## cubic gold dialuminide (AuAl<sub>2</sub>) in Fm-3m, #225, Ca<sub>Au</sub> defect
DFT (r2SCAN) results
remark: not checked against measurements
defect formation energy of dissolved Ca, chemical potentials fixed by bulk Ca and bulk Au: 3.61 eV

## cubic hafnium(IV) carbide (HfC) in Fm-3m, #225, V_C–B complex, relative to the defect-free crystal, B adjacent to 6 Hf, B<sub>2</sub>H<sub>6</sub> as B source and H<sub>2</sub> as by-product, pure C as reservoir for the removed C
RPBE on rescaled r²SCAN geometries results
remark: not checked against measurements
dissolution energy neglecting zero-point vibrations: 1.39 eV
energy of dissolution (r2SCAN ZPVE included): 1.07 eV

## hexagonal hafnium diboride (HfB<sub>2</sub>) in P6/mmm, #191, Rh<sub>B</sub> defect
PBEsol on r²SCAN geometries results
remark: not checked against measurements; may not be converged with the cell's size
defect formation energy of dissolved Rh, chemical potentials fixed by bulk Rh and bulk B: 4.56 eV

## hexagonal titanium diboride (TiB<sub>2</sub>) in P6/mmm, #191, Zn<sub>Ti</sub> defect
optB86b-vdW on r²SCAN geometries results
remark: not checked against measurements; may not be converged with the cell's size
defect formation energy of dissolved Zn, chemical potentials fixed by bulk Zn and bulk Ti: 4.99 eV

## TaN in P-62m, interstitial Br, most stable site, Br takes a site of N and pushes that atom out, Br next to 5 Ta and 4 N, host N displaced off the lattice sites, Br taken from Br2 gas
r²SCAN+rVV10 on rescaled r²SCAN geometries results
remark: not checked against measurements; the small cell strains the interstitial, raising its energy
dissolution energy neglecting zero-point vibrations: 8.93 eV
energy of dissolution (r2SCAN ZPVE included): 8.97 eV

## RuSi in Pm-3m, Fe on Si's site
RPBE on r²SCAN geometries results
remark: not checked against measurements
defect formation energy of dissolved Fe, chemical potentials fixed by bulk Fe and bulk Si: 0.90 eV

## hexagonal titanium carbosilicide (Ti<sub>3</sub>SiC<sub>2</sub>) in P6<sub>3</sub>/mmc, #194, Rh<sub>Si</sub> defect
RPBE on r²SCAN geometries results
remark: not checked against measurements
defect formation energy of dissolved Rh, chemical potentials fixed by bulk Rh and bulk Si: 0.29 eV

## tetragonal niobium nitride (Nb<sub>4</sub>N<sub>3</sub>) in I4/mmm, #139, Fe<sub>N</sub> defect, most stable of the symmetry-inequivalent sites
RPBE on r²SCAN geometries results
remark: not checked against measurements
heat of solution of iron (references: bulk Fe, N<sub>2</sub>): 4.85 eV

## InGaZnO<sub>4</sub> (amorphous), one N2 molecule, at the minimum-energy site of one simulation cell, centre 2.06 Å from the closest atom of the guest-free glass, closest contact N···Zn = 2.29 Å
r²SCAN on r²SCAN+rVV10 geometries results
remark: not checked against measurements; a learned potential made the glass; bonds of the glass change
insertion energy (from the gas phase, negative when bound): 1.88 eV

## amorphous MgAl2O4, one H2 molecule, at one cell's lowest site, centred 2.46 Å from the nearest atom of the undisturbed glass, closest contact H to O 2.40 Å
r²SCAN+rVV10 results
remark: not checked against measurements; a learned potential made the glass
insertion energy (from the gas phase, negative when bound): 0.19 eV
zero-point energy correction to the solution energy: 0.15 eV

## TiSi2 in Fddd, Sb on Si's site
PBEsol on r²SCAN geometries results
remark: not checked against measurements
defect formation energy of dissolved Sb, chemical potentials fixed by bulk Sb and bulk Si: 1.12 eV

## Ni2Si in Pnma, Pt on Ni's site, the lowest of the inequivalent sites, rich limits set by the pure elements or spontaneous vacancies, ignoring other compounds
optB86b-vdW on r²SCAN geometries results
remark: not checked against measurements
Pt impurity formation energy in the Ni-rich limit, referenced to bulk Pt: 0.13 eV
Pt impurity formation energy in the Si-rich limit, referenced to bulk Pt: -0.68 eV

## NbN in P-6m2, Ge on Nb's site, rich limits set by the pure elements or spontaneous vacancies, ignoring other compounds
optB86b-vdW on r²SCAN geometries results
remark: not checked against measurements
Ge impurity formation energy in the Nb-rich limit, referenced to bulk Ge: 4.46 eV
Ge impurity formation energy in the N-rich limit, referenced to bulk Ge: 1.79 eV

## tetragonal Ru<sub>2</sub>Al<sub>3</sub> intermetallic in I4/mmm, #139, He<sub>i</sub> defect, He(g) → He at the minimum-energy site, 2 Ru in its coordination shell
DFT (r2SCAN) results
remark: not checked against measurements
dissolution energy neglecting zero-point vibrations: 4.30 eV
dissolution energy including zero-point vibrational energy: 4.40 eV

## cubic nickel disilicide (NiSi<sub>2</sub>) in Fm-3m, #225, Ca<sub>Si</sub> defect, rich limits from the elemental reference phases or the onset of spontaneous vacancy formation, neglecting secondary compound phases
RPBE on r²SCAN geometries results
remark: not checked against measurements
Ca impurity formation energy in the Ni-rich limit, referenced to bulk Ca: 0.78 eV
Ca impurity formation energy in the Si-rich limit, referenced to bulk Ca: 1.25 eV

## Rh interstitial in a-CaMgSi<sub>2</sub>O<sub>6</sub>, charge 0 e, most stable site in each amorphous cell, cell-averaged
DD-PBE0 on r²SCAN geometries results
remark: not checked against measurements; a learned potential made the glass
solution energy with a gas-phase Rh atom as reference: -1.51 eV

## an extra Y atom in amorphous SiO2 with one OH group to six Si, charge 0, mean over cells' lowest sites
HSE06 on r²SCAN geometries results
remark: not checked against measurements; the glass is a bond-switching model
solution energy with a gas-phase Y atom as reference: -5.09 eV

## an extra Sn atom in amorphous SiBCN with 8% H, charge 0, mean over cells' lowest sites
r²SCAN+rVV10 on r²SCAN geometries results
remark: not checked against measurements; the glass is a bond-switching model; the guest binds to a flaw of the glass in some cells; the glass settled further in some cells
incorporation energy with respect to bulk Sn: -0.18 eV
solution energy with a gas-phase Sn atom as reference: -3.56 eV

## Co interstitial in a-MgSiO<sub>3</sub>, charge state +3, E<sub>F</sub> at midgap, averaged over the lowest-energy site of each cell
DFT (r2SCAN) results
remark: not checked against measurements; a learned potential made the glass
incorporation energy with respect to bulk Co: 3.97 eV
solution energy with a gas-phase Co atom as reference: -0.65 eV

## cubic OsAl intermetallic in Pm-3m, #221, Ni<sub>Os</sub> defect, rich limits from the elemental reference phases or the onset of spontaneous vacancy formation, neglecting secondary compound phases
optB86b-vdW on r²SCAN geometries results
remark: not checked against measurements
Ni impurity formation energy in the Os-rich limit, referenced to bulk Ni: -0.56 eV
Ni impurity formation energy in the Al-rich limit, referenced to bulk Ni: -1.30 eV

## GeS<sub>2</sub> (amorphous), one CH4 molecule, at the minimum-energy site of one simulation cell, centre 2.98 Å from the closest atom of the guest-free glass, closest contact H···S = 2.77 Å
rev-vdW-DF2 on r²SCAN+rVV10 geometries results
remark: not checked against measurements; a learned potential made the glass
insertion energy (from the gas phase, negative when bound): -0.09 eV

## amorphous SiOₓ with x = 1.5 (modelled as Si44O66), one N2 molecule, at one cell's lowest site, centred 3.11 Å from the nearest atom of the undisturbed glass, closest contact N to O 3.08 Å
r²SCAN+rVV10 results
remark: not checked against measurements; the glass is a bond-switching model
insertion energy (from the gas phase, negative when bound): -0.27 eV
zero-point energy correction to the solution energy: 0.02 eV

## orthorhombic rhodium monosilicide (RhSi) in Pnma, #62, Os<sub>Si</sub> defect
RPBE on r²SCAN geometries results
remark: not checked against measurements
defect formation energy of dissolved Os, chemical potentials fixed by bulk Os and bulk Si: 4.19 eV

## cubic trimolybdenum silicide (Mo<sub>3</sub>Si) in Pm-3n, #223, Ge<sub>Si</sub> defect
optB86b-vdW on r²SCAN geometries results
remark: not checked against measurements
defect formation energy of dissolved Ge, chemical potentials fixed by bulk Ge and bulk Si: 0.61 eV

## orthorhombic iridium monosilicide (IrSi) in Pnma, #62, F<sub>i</sub> defect, lowest-energy site, F referenced to HF with H<sub>2</sub> as by-product
r²SCAN+rVV10 on rescaled r²SCAN geometries results
remark: not checked against measurements
dissolution energy neglecting zero-point vibrations: 3.28 eV
energy of dissolution (r2SCAN ZPVE included): 3.22 eV

## Ta5N6 in P63/mcm, interstitial Mo
RPBE on r²SCAN geometries results
remark: not checked against measurements
heat of solution of Mo from bulk molybdenum: 2.90 eV

## trigonal tungsten hemicarbide (W<sub>2</sub>C) in P-31m, #162, Ge<sub>W</sub> defect
PBEsol on r²SCAN geometries results
remark: not checked against measurements
defect formation energy of dissolved Ge, chemical potentials fixed by bulk Ge and bulk W: 2.82 eV

## tetragonal iridium(IV) oxide (IrO<sub>2</sub>) in P4<sub>2</sub>/mnm, #136, Ge<sub>i</sub> defect
RPBE on r²SCAN geometries results
remark: not checked against measurements; it pushes an atom of Ir off its site
heat of solution of Ge from bulk germanium: 3.25 eV

## Ta2N in P-31m, Fe on Ta's site
RPBE on r²SCAN geometries results
remark: not checked against measurements
defect formation energy of dissolved Fe, chemical potentials fixed by bulk Fe and bulk Ta: 1.85 eV

## cubic trinickel silicide (Ni<sub>3</sub>Si) in Pm-3m, #221, Ru<sub>Si</sub> defect, rich limits from the elemental reference phases or the onset of spontaneous vacancy formation, neglecting secondary compound phases
PBEsol on r²SCAN geometries results
remark: not checked against measurements
Ru impurity formation energy in the Ni-rich limit, referenced to bulk Ru: 1.37 eV
Ru impurity formation energy in the Si-rich limit, referenced to bulk Ru: 3.48 eV

## isolated Rh atom dissolved in a-SiOC (9% C, no H), charge state +2, E<sub>F</sub> at midgap, averaged over the lowest-energy site of each cell
DFT (r2SCAN) results
remark: not checked against measurements; the glass is a bond-switching model
incorporation energy with respect to bulk Rh: 5.66 eV
solution energy with a gas-phase Rh atom as reference: 0.25 eV

## LaAlO<sub>3</sub> (amorphous), one H2 molecule, at the minimum-energy site of one simulation cell, centre 2.44 Å from the closest atom of the guest-free glass, closest contact H···O = 2.28 Å
rev-vdW-DF2 on r²SCAN+rVV10 geometries results
remark: not checked against measurements; a learned potential made the glass; a structure isn't fully relaxed
insertion energy (from the gas phase, negative when bound): 0.03 eV